Simulation summary

gaseous ZnCl(O2CH), name: chloro(formato)zinc by ωB97M-V without VV10//ωB97X-D3(BJ) (remark: not checked against measurements) → static isotropic electronic polarizability α_iso 7.90 Å3
gas-phase reaction AlFCl2 → AlFCl + Cl by a collision-limit estimate on r²SCAN-D4//PBE0-D3(BJ) (remark: not checked against measurements) → log10 of an upper bound on the high-pressure rate constant in s⁻¹ at 200 °C -35.4, log10 of an upper bound on the high-pressure rate constant in s⁻¹ at 300 °C -26.3, log10 of an upper bound on the high-pressure rate constant in s⁻¹ at 400 °C -19.9
HfZrO4 (P-1), interstitial F, an ordered alloy by HSE06 hybrid DFT (remark: the guest may have taken a host atom's site) → shortest F–Hf separation, defect charge +1 2.16 Å
gaseous n-C3F7OCF=CF2⁺, doublet, cation of: perfluoro(propyl vinyl ether) by ωB97X-D3(BJ) → zero-point vibrational energy 1.765 eV